DFT results

Y2ScAu(010) slab (#44), t_film = 12.7 Å; LDA (VWN); density of states within about 0.2 eV of the Fermi energy 1.559 states/eV per atom
CsGaO2 (#12); SevenNet-0 (machine-learned potential); mean atomic volume 15.5 Å^3/atom
rock salt KBr(001) slab (#225), t_film = 19.7 Å; GGA-PBEsol; calculated minimum direct band gap 4.366 eV; vs experiment: bulk KBr (Fm-3m): band gap 7.5 eV
CaCuBi (P4/nmm), Sb substituting for Bi, 1 in 8; r²SCAN; unit-cell parameter a 4.556 Å; lattice parameter c 6.997 Å; doped-site bond distance d_avg, averaged over the 4 nearest neighbours 2.680 Å; ΔV/V (per-atom volumes) -0.683 %
Ga3AlN3As (Pm), neutral As interstitial, 32-atom cell; GGA-PBEsol; density of states within about 0.4 eV of the Fermi energy 0.104 states/eV per atom
MgSnFeF6(100) slab (#5), t_film = 10.5 Å; HSE12s; CBM depth below vacuum 1.85 eV
Sc4SbTe3 (#65); HSE12s; density of states within about 0.4 eV of the Fermi energy 0.542 states/eV per atom
TiVO4(110) slab (#26), t_film = 10.4 Å; PBEsol+DMFT; maximum PM-phase persistent d-shell moment 0.965 Bohr magnetons; maximum instantaneous local moment of a d shell 1.588 Bohr magnetons